When Ta4Pd [Fmmm] is calculated with r²SCAN, the electronic DOS in a window of about ±0.2 eV centered on the Fermi energy is 0.956 states/eV per atom.
When a neutral gallium vacancy defect (9-fold site) in La2AgGa2 [No. 12] (vs. pure elements, 30 atoms/cell) is calculated with r²SCAN, the formation energy is 2.0 eV.